r2SCAN predicts that Na2CN2 (C2/m) has a formation energy from the elements of -0.6 eV per atom.
r2SCAN+rVV10 gives a (112) slab of calcium magnesium silicide (Pnma, orthorhombic) a surface energy σ of 1.1 J/m^2.